RuIr [Cm], Pt substituting for Ru (site 5 of 5), 1 in 15 / DFT-LDA (remark: doubtful: it includes the strain energy of another functional's geometry) / substitution energy 0.38 eV